According to ωB97M-V/SMD//B3LYP-D4 with no outer waters, aqueous [Cu(C2H4N4)(OH)] (linear, singlet, ligand bound by 1 ring N, protonated at ring N; ligand, in any protonation state: 3-amino-1,2,4-triazole) has a Wiberg bond index between Cu and the ring N of the ligand of 0.28 and a Wiberg index for the copper–hydroxide bond of 0.30.